Computed values

(0 1 0)-oriented TiW4 surface (space group Fmmm), 6.7 Å film / PBEsol / average nearest-neighbor distance ⟨d_NN⟩: 2.681 Å / film thickness (nucleus to nucleus): 4.570 Å / min. internuclear distance: 2.657 Å
θ-Al2Cu (space group I4/mcm), (101) surface, 5.6 Å film / PBEsol / average nearest-neighbor distance ⟨d_NN⟩: 2.467 Å / film thickness (nucleus to nucleus): 4.224 Å / min. internuclear distance: 2.414 Å
(1 1 0)-oriented SiO2 surface (space group I-4), 6.2 Å film / LDA / average nearest-neighbor distance ⟨d_NN⟩: 1.584 Å / film thickness (nucleus to nucleus): 5.198 Å / min. internuclear distance: 1.522 Å
(1 1 0)-oriented γ-CuI surface (space group F-43m), 10.5 Å film / PBEsol / average nearest-neighbor distance ⟨d_NN⟩: 2.541 Å / film thickness (nucleus to nucleus): 8.773 Å / min. internuclear distance: 2.516 Å
Ca2Sn (space group Pnma), (001) surface, 4.8 Å film / PBE / average nearest-neighbor distance ⟨d_NN⟩: 3.120 Å / film thickness (nucleus to nucleus): 4.673 Å / min. internuclear distance: 3.042 Å
(1 0 0)-oriented RbTlO surface (space group P4/nmm), 5.1 Å film / PBEsol / average nearest-neighbor distance ⟨d_NN⟩: 2.286 Å / film thickness (nucleus to nucleus): 2.817 Å / min. internuclear distance: 2.055 Å
CdHgCl4 (space group C2/m), atomically thin sheet, 2 layers / PBE+D3(BJ) / average nearest-neighbor distance ⟨d_NN⟩: 2.663 Å / z_max − z_min of the atomic positions: 8.818 Å / mean layer spacing: 5.876 Å
(0 1 0)-oriented PtNiGeSi surface (space group Pmc2_1), 17.7 Å film / PBEsol / average nearest-neighbor distance ⟨d_NN⟩: 2.340 Å / film thickness (nucleus to nucleus): 16.15 Å / min. internuclear distance: 2.297 Å
Ga5P2As3 (space group R3m), (11-20) surface, 5.9 Å film / PBEsol / average nearest-neighbor distance ⟨d_NN⟩: 2.389 Å / film thickness (nucleus to nucleus): 4.514 Å / min. internuclear distance: 2.320 Å
auricupride (AuCu3), (1 1 1) face, 8.6 Å film / PBEsol / average nearest-neighbor distance ⟨d_NN⟩: 2.574 Å / film thickness (nucleus to nucleus): 6.505 Å / min. internuclear distance: 2.549 Å
(0 1 0)-oriented TiGe2 surface (space group Immm), 8.8 Å film / PBEsol / average nearest-neighbor distance ⟨d_NN⟩: 2.705 Å / film thickness (nucleus to nucleus): 7.189 Å / min. internuclear distance: 2.636 Å
(0 1 0)-oriented Sc4InN5 surface (space group Immm), 9.0 Å film / r2SCAN / average nearest-neighbor distance ⟨d_NN⟩: 2.217 Å / film thickness (nucleus to nucleus): 6.893 Å / min. internuclear distance: 2.183 Å
rutile HfO2 (space group P42/mnm), (001) surface, 6.4 Å film / PBEsol / average nearest-neighbor distance ⟨d_NN⟩: 1.941 Å / film thickness (nucleus to nucleus): 4.950 Å / min. internuclear distance: 1.919 Å
Mg3ZnS4 (space group R-3m), (11-20) surface, 9.1 Å film / PBEsol / average nearest-neighbor distance ⟨d_NN⟩: 2.422 Å / film thickness (nucleus to nucleus): 7.808 Å / min. internuclear distance: 2.277 Å
(11-20)-oriented Nb2WCN2 surface (space group P3m1), 5.9 Å film / PBE / average nearest-neighbor distance ⟨d_NN⟩: 2.100 Å / film thickness (nucleus to nucleus): 4.340 Å / min. internuclear distance: 2.014 Å
AlVO4 (space group I-4m2), (100) surface, 5.5 Å film / PBE / average nearest-neighbor distance ⟨d_NN⟩: 1.775 Å / film thickness (nucleus to nucleus): 5.423 Å / min. internuclear distance: 1.593 Å